Crystal  Case  Method  Remark  Density of atomic contacts across the interface between film-side O and electrode-side Ir [per nm²]  Length of the shortest contact between oxygen in the film and iridium in the electrode [Å]  ⟨d⟩ of O(film)–Ir(electrode) contacts [Å]  Density of atomic contacts across the interface between film-side Hf and electrode-side O [per nm²]  Length of the shortest contact between hafnium in the film and oxygen in the electrode [Å]  ⟨d⟩ of Hf(film)–O(electrode) contacts [Å]
a shorted capacitor of polar (Pca21) Hf0.5Zr0.5O2 (001) between O-ended IrO2(100) electrodes  8 cation planes thick, ordered alloy, rutile IrO2 strained to fit the film, abrupt single-domain model, polarization counted from cubic fluorite, with 1/2 O added and 1/2 H added for each outermost cation at its top interface, polarized away from the top interface, at the interface that the polarization points toward  r2SCAN+rVV10  not checked against measurements; the film reconstructed here  7.6  1.90  2.02  5.0  2.04  2.13